DFT results

- BaCa₁₁ (space group No. 191): r²SCAN formation energy 0.0 eV/atom
- Ti₂Nb₆Pt (space group No. 12): r²SCAN plasma frequency 3.76 eV, rms Fermi velocity 2.95 ×10⁵ m/s, resistivity times mean free path 11.5 ×10⁻¹⁶ Ω m², lowest plasma frequency 3.60 eV, highest plasma frequency 3.99 eV, resistivity times mean free path along best axis 10.7 ×10⁻¹⁶ Ω m²
- RbTlNpF₆ (space group No. 163): r2SCAN+U electrons per atom (filled shells, Np 6d) 1.2, band centre from the valence band top (filled shells, Np 6d) -4.36 eV, electrons per atom (filled shells, Np 5f) 3.7, band centre from the valence band top (filled shells, Np 5f) -0.84 eV, electrons per atom (filled shells, F 2p) 5.5, band centre from the valence band top (filled shells, F 2p) -3.65 eV
- Li₇TaO₆ (space group No. 146): r2SCAN shifted to the HSE06 gap refractive index at 589 nm (across c) 1.81, refractive index at 589 nm (along c) 1.84
- CaRh2Ga5 (space group Immm): r²SCAN permittivity at 633 nm (ε1) -5.8, permittivity at 633 nm (ε2) 21
- TlPu2Cl6 (space group P-31m): r2SCAN+rVV10 states at Fermi level with spin-orbit coupling 0.74 per eV per atom
- Pd₈GaAs₂ (space group No. 71): r²SCAN electrons per atom (filled shells, Pd 4d) 9.3, band centre from the Fermi level (filled shells, Pd 4d) -3.10 eV, electrons per atom (filled shells, Ga 4s) 1.2, band centre from the Fermi level (filled shells, Ga 4s) -7.08 eV, electrons per atom (filled shells, Ga 4p) 2.0, band centre from the Fermi level (filled shells, Ga 4p) -3.99 eV
- Ca₄Ga₂N (space group No. 141): r²SCAN interband ε2 (3 eV) 11, interband ε2 (5 eV) 4.9
- Sc2Ta4Sn3C3 (space group C2/c): r²SCAN nearest neighbours (Ta–C) 2.17 Å, nearest neighbours (Sc–C) 2.30 Å, nearest neighbours (Sc–Sn) 2.97 Å
- CaNiPd (space group No. 74): r²SCAN interband ε2 (0.5 eV) 54, interband ε2 (0.75 eV) 47, interband ε2 (1 eV) 42, interband ε2 (1.25 eV) 30, interband ε2 (1.5 eV) 24, interband ε2 (2 eV) 16
- RbNaSb₂O₄ (space group No. 5): r²SCAN mean electron effective mass 0.74 m_e
- Ti₂RuSi₂ (space group No. 127): r²SCAN elastic constant (C11) 335 GPa, elastic constant (C12) 160 GPa, elastic constant (C13) 118 GPa, elastic constant (C33) 242 GPa, elastic constant (C44) 122 GPa, elastic constant (C66) 134 GPa
- Ag2PdIrF8 (space group P-1): r²SCAN mean spins with what they induce (Ir) 1 μB
- Ba₄PuN₅ (space group No. 79): r²SCAN sizes of spin moments (with spin-orbit coupling, Pu) 1.19 μB
- TiNiAs (space group No. 62): r²SCAN quadrupole coupling size (Ni) 7.86 MHz, highest NQR line (Ni) 3.95 MHz, field gradient Vzz (As) 5.98 ×10²¹ V/m², field gradient's asymmetry (As) 0.28, quadrupole coupling size (As) 44.9 MHz, highest NQR line (As) 22.8 MHz
- Si3As4 (space group P-43m): r²SCAN elastic constant (C11) 111 GPa, elastic constant (C12) 43.4 GPa, elastic constant (C44) 57.7 GPa
- Cs2LiGaBi2 (space group Ibam): r2SCAN+rVV10 field gradient Vzz (Bi) -49.1 ×10²¹ V/m², field gradient's asymmetry (Bi) 0.19, quadrupole coupling size (Bi) 501 MHz, highest NQR line (Bi) 83.2 MHz
- Bi₂In₂Se₅ (space group No. 164): r2SCAN+rVV10 permittivity at 633 nm (ε1) 15, permittivity at 633 nm (ε2) 20
- CrO(PO4) (space group P-1): r2SCAN+U+rVV10 other spins edge below the valence band top 0.54 eV, other spins edge above the conduction band bottom 1.58 eV
- ZrCo2GaAl4 (space group I4/mmm): r²SCAN reflectance (450 nm) 46 %, reflectance (550 nm) 48 %, reflectance (633 nm) 49 %, reflectance (650 nm) 50 %
- V₂RuB₂ (space group No. 65): r²SCAN interband ε2 (0.5 eV) 43, interband ε2 (0.75 eV) 38, interband ε2 (1 eV) 36, interband ε2 (1.25 eV) 36, interband ε2 (1.5 eV) 30, interband ε2 (2 eV) 28
- Sc₄Pd₂CuAg (space group No. 166): r²SCAN bulk modulus 107 GPa
- Na₂SrZn₂O₄ (space group No. 12): HSE calculated least direct gap 3.36 eV, calculated band gap with spin-orbit coupling 3.30 eV
- TeS2 (space group Pbcn): r2SCAN+rVV10 (remark: elastically unstable) elastic constant (C44) -16.7 GPa, elastic constant (C55) 2.9 GPa, elastic constant (C66) 7.7 GPa
- Pt2Cu3Au2 (space group C2/m): r²SCAN resistivity times mean free path along worst axis 14.1 ×10⁻¹⁶ Ω m²
- Hf2AsPS2 (space group Imm2): r²SCAN mean interband ε2 from 800 to 2500 nm 8.3
- CaPd₆Au₅ (space group No. 71): r²SCAN mean Bader basin volume (Ca) 11.3 Å³, mean Bader basin volume (Pd) 16.3 Å³, mean Bader basin volume (Au) 18.4 Å³
- TlCu₂ZrCl₈ (space group No. 2): r2SCAN+rVV10 nearest neighbours (Cu–Cl) 2.21 Å, nearest neighbours (Zr–Cl) 2.42 Å, nearest neighbours (Tl–Cl) 3.13 Å
- AgIn(SeO₄)₂ (space group No. 12): r2SCAN shifted to the HSE06 gap refractive index at long wavelengths 1.80, electronic permittivity 3.23, refractive index at 589 nm 1.83, birefringence at long wavelengths 0.063, birefringence at 589 nm 0.070, Abbe number 30
- La₃Ag₃Au₂ (space group No. 189): r²SCAN states at the Fermi level per eV per atom of its element (La 5d) 1.22, states at the Fermi level per eV per atom of its element (La 4f) 0.14, states at the Fermi level per eV per atom of its element (Ag 4d) 0.040, states at the Fermi level per eV per atom of its element (Au 5d) 0.057
- Nd₆RuBr₁₀ (space group No. 2): r2SCAN+rVV10 volume 33 Å³/atom
- Sc₃GaO (space group No. 12): r²SCAN interband ε2 (0.5 eV) 43, interband ε2 (0.75 eV) 30, interband ε2 (1 eV) 25, interband ε2 (1.25 eV) 21, interband ε2 (1.5 eV) 19, interband ε2 (2 eV) 16